Compound & Case & Method & Remark & Result \\
\hline
OH-terminated m-HfO$_{2}$($\bar{1}$11) (terminal OH: 2.3 nm⁻², bridging OH: 2.3 nm⁻²) & Cl atom (bonded to Si, and to Hf of the surface) of intact adsorbed SiMe3Cl, adsorption density 0.76 nm⁻² & r2SCAN ΔSCF on r2SCAN+rVV10 geometries & its lab check passed, but had no case like this; at best metastable, as a reacted form is lower & core-level Cl 2p3/2 binding energy (from the vacuum level of the adsorbate-free surface, calibrated to one measured line) 205.27 eV \\
the reaction CCHCHCHC(C)O* + O* → CCHCHCC(C)O* + OH* on Ir(211) & - & harmonic transition-state theory on optB88-vdW//rev-vdW-DF2 & the same calculation in rev-vdW-DF2 missed its lab check on barriers & log10 of the forward rate constant in s⁻¹ (200 °C, per site at unit coverages) -3.9; log10 of the forward rate constant in s⁻¹ (300 °C, per site at unit coverages) -0.9; log10 of the forward rate constant in s⁻¹ (400 °C, per site at unit coverages) 1.3; log10 of the backward rate constant in s⁻¹ (300 °C, per site at unit coverages) 0.4 \\
substrate-free ZrO$_{2}$ film with a thickness of 6 cation layers, cut parallel to the (001) plane of the polar Pca21 crystal & polar axis ∥ c, NH$_{3}$ coverage of 1 per 27 Å² cell on each face, face signs from as-cut P & LDA on r2SCAN+rVV10 geometries & not checked against measurements & energy of the crystal that it was cut from relative to the bulk monoclinic (P21/c) phase 40.1 meV per cation \\
α-cristobalite SiO$_{2}$(101) with a single-silanol density of 4.9 nm⁻² & band of the O-H stretch of hydrogen-bonded OH bonded to Si (one mode per cell) at the reacting site after the step Hf-O-H* + SiH3(NiPr2) → Hf-O-SiH3* + HNiPr2 (earlier: HfCl4 binds at O-H and loses Cl as HCl, then H2O replaces the grafted group's Cl with OH, releasing HCl (three times)), supercell cross-section 1.6 nm² & rev-vdW-DF2 & not checked against measurements; the product may have lower forms & infrared intensity (per cell, field normal to the surface) 240 km/mol \\
the gas-phase dissociative electron attachment e⁻ + HfCpF → HfF + Cp⁻ & - & r2SCAN-D4//ωB97X-D3(BJ) & not checked against measurements & thermochemical threshold energy at 0 K 2.69 eV \\
SiClCH2CHCH2* dissociation to SiCH2CHCH2* + Cl* on Ni-terminated δ-Ni2Si(100) (cell axes ordered b < a < c) & - & RPBE//rev-vdW-DF2 & not checked against measurements & reaction energy (each species adsorbed separately) -0.21 eV \\
ZnO (wurtzite), Be content 25% of cation sites & (0001) film, in-plane biaxial strain +2%, a single quasi-random Zn$_{36}$Be$_{12}$O$_{48}$ configuration & r2SCAN & not checked against measurements & electromechanical coupling kt² 9.9 % \\
a-In-Zn-O (cation ratio In:Zn = 1:1) & In atom (neighbours O at 2.02, 2.12, 2.13, 2.17 and 2.23 Å; nearest metal In at 3.22 Å; 2.8 Å from the defect) at interstitial H (charge +1; as a hydroxyl; nearest metals In at 2.6 Å, In at 2.6 Å, In at 2.7 Å, In at 2.8 Å and In at 2.8 Å) & r2SCAN ΔSCF & not checked against measurements; a learned potential made the glass; includes a lasting rearrangement of the glass; without the cell's charged background, about 0.2 eV higher per unit of positive charge & core-level In 3d binding-energy shift (relative to its element's mean in the defect-free film) 0.27 eV \\
reaction Rh(EtCp)(chd)* → Rh(cyclo[C(CHCH3)CHCHCHCH])(chd)* + H* on Rh(211) & chd: 1,3-cyclohexadiene & harmonic transition-state theory on r2SCAN+rVV10//rev-vdW-DF2 & the same calculation in rev-vdW-DF2 missed its lab check on barriers; the slab's lower magnetic state isn't used & log10 of the forward rate constant in s⁻¹ (200 °C) 6.8; log10 of the forward rate constant in s⁻¹ (300 °C) 7.9; log10 of the forward rate constant in s⁻¹ (400 °C) 8.7; log10 of the backward rate constant in s⁻¹ (300 °C, per site at unit coverages) -5.5; log10 of the reaction probability per collision from the gas (300 °C) 0.0 \\
bare Ru(0001) & reaction GeH4 → GeH3* + H* (dissociative adsorption), 1.01 nm² cell & rev-vdW-DF2//r2SCAN+rVV10 & not checked against measurements; other bonds change too & reaction energy (from the separated reactants to the product) -3.70 eV \\
a-InGaZnO$_{4}$ cooled at a rate of 270 × 10¹² K/s & O atom (bonded to 2 In and 1 Zn; to 2 In and 2 Zn without the defect; 2.99 Å from the defect) at an O vacancy holding one H (charge +1; as H on metal; the missing O was bonded to 1 In, 1 Ga and 2 Zn; nearest metals Zn at 1.6 Å, In at 2.2 Å, Zn at 2.6 Å, Ga at 3.1 Å and In at 3.4 Å) & r2SCAN & not checked against measurements; a learned potential made the glass; includes a lasting rearrangement of the glass; without the cell's charged background, about 0.2 eV higher per unit of positive charge; with the core hole its sign may differ & initial-state O 1s binding-energy shift (relative to its element's mean in the defect-free film) -0.99 eV; initial-state O 1s binding-energy shift (relative to the same atom without the defect) -0.61 eV \\
c-Si & (Al$_{Si}$–In$_{Si}$) defect complex, charge -1, spin 1/2, about C3v symmetry, nucleus: Si with 4 Si at 2.35 to 2.36 Å, 5.81 Å from the atom with the most spin, mean of 3 alike & HSE06 & - & net spin on the atom (in its Voronoi cell) 0.012 electrons; net s spin on the atom (in its PAW sphere) 0.001 electrons; net p spin on the atom (in its PAW sphere) 0.005 electrons \\
amorphous 4:1:1 indium-gallium-zinc oxide & In atom (with a share of the trapped electrons; neighbours O at 2.13, 2.18 and 2.21 Å; nearest metal In at 2.74 Å; 2.69 Å from the defect) at interstitial H (charge -1; as a hydroxyl; nearest metals Ga at 2.5 Å, In at 2.6 Å, In at 2.7 Å, Ga at 2.8 Å and In at 3.1 Å) & HSE06 on r2SCAN geometries & such values missed their lab check, which had only other elements; a learned potential made the glass; metals trap two of the electrons, and in HSE06 such forms are almost never as stable as charge +1; includes a lasting rearrangement of the glass & quadrupole coupling C_Q of ¹¹⁵In 382 MHz; field-gradient asymmetry η 0.40 \\
oxygen interstitial (O_i) in amorphous In-Zn oxide with In:Zn = 5:1 & site where the 0 charge state forms a peroxide anion, each O coordinated to two In, at 2.11 and 2.17 Å for one O and 2.12 and 2.16 Å for the other & r2SCAN & a learned potential made the glass; not checked against measurements, and a related check on crystals missed; one site in one model; includes a lasting rearrangement of the glass & transition level above valence band (0/-2) 0.65 eV \\
Hf$_{0.5}$Zr$_{0.5}$O$_{2}$:(Y,Ta) in the polar Pca2₁ phase, on 3.12% and 3.12% of cation sites respectively & σ = 0, Hf$_{15}$Zr$_{15}$YTaO$_{64}$ SQS (one configuration), homogeneous P reversal through Pbcm, O anions traversing the metal planes & LDA & the same calculation in r2SCAN+rVV10 missed its lab check; real films switch at far lower fields & intrinsic coercive field from the path's steepest slope (forward) 17.5 MV/cm; intrinsic coercive field from the path's steepest slope (backward) 18.1 MV/cm \\
single W adatom at a close-packed step on W(110) & - & transition-state theory on PBEsol with r2SCAN+rVV10's prefactor & the same calculation in r2SCAN+rVV10 missed its lab check on barriers; the prefactor is assumed, and may be tenfold off & rate per path of descending the step by exchange (25 °C) 6.9e-09 s⁻¹; rate per path of descending the step by exchange (100 °C) 8.5e-05 s⁻¹; rate per path of descending the step by exchange (250 °C) 3.9 s⁻¹; rate per path of descending the step by exchange (400 °C) 1500 s⁻¹ \\